Rh(CH3C(O)CHC(CH2)O)(acac)2 adsorbed on Rh(100), acac: acetylacetonate by rev-vdW-DF2 (remark: this method missed its lab check) → formation energy referenced to solid Rh and gas-phase CH4, H2O and H2 12.45 eV
zinc-blende GaAs [F-43m], C on As's site next to a vacancy of As, net spin 0 μB at charge +2 and 1 μB at charge +1 by HISS (remark: one charge is never the lowest (negative U); this method missed its lab check) → (2+/+) charge transition level above the VBM 0.67 eV, (2+/+) charge transition level below the CBM 1.05 eV
Al3Sc [Pm-3m], free-standing 1.3 nm thick (110) film, 9 atomic layers, both faces Al-terminated, with 4.2 Cl atoms/nm² adsorbed in an ordered layer on the top face, 300 K, current along [001] by RPBE on rescaled r2SCAN geometries (remark: not checked against measurements) → Sharvin conductance per width GSh/W at a Fermi-level offset of -0.2 eV 8.99 G₀/nm, Sharvin conductance per width GSh/W at a Fermi-level offset of -0.1 eV 9.69 G₀/nm, Sharvin conductance per width GSh/W at a Fermi-level offset of +0.1 eV 8.46 G₀/nm, Sharvin conductance per width GSh/W at a Fermi-level offset of +0.2 eV 8.23 G₀/nm
clean Si0.25Ge0.75(001)-2×1, band of the rock of PH2 bonded to Si (one mode per cell) at the reacting site after the step PH3(g) → PH2* + H* (at the two atoms of one dimer (bare Si and bare Si)), 2.5 nm² cell by PBEsol (remark: the product may have lower forms) → harm. freq. 657 cm⁻¹